PBEsol predicts that the (121) face of Ni8GaAs2 (Immm) (spin-paired calculation) has an E_vac − E_F of 4.7 eV. r²SCAN predicts that the (131) face of VNiB (Cmcm) (spin-paired calculation) has an E_vac − E_F of 4.3 eV.